* ZrO2:Pb (9.38 cat%) in the monoclinic P21/c phase with compensating V_O on 4.69% of sites, stress-free, one quasi-random Zr29Pb3O61 cell: r2SCAN+rVV10 Q_Bader(Pb), mean 1.36 e, Q_Bader(Zr), mean 2.67 e, Q_Bader(O), mean -1.34 e
* antipolar orthorhombic (Pbca) ZrO2 with Pb on 6.25% of the cation sites and compensating vacancies on 3.12% of the O sites, stress-free, one quasi-random Zr30Pb2O62 cell: r2SCAN+rVV10 Q_Bader(Pb), mean 1.37 e, Q_Bader(Zr), mean 2.68 e, Q_Bader(O), mean -1.34 e